DFT results

- HfZrCoRh (F-43m, #216): r²SCAN+SOC orbital magnetic moment of hafnium with spins along the a axis 0.002 μ_B, orbital magnetic moment of zirconium with spins along the a axis -0.013 μ_B, orbital magnetic moment of cobalt with spins along the a axis 0.061 μ_B, orbital magnetic moment of rhodium with spins along the a axis 0.023 μ_B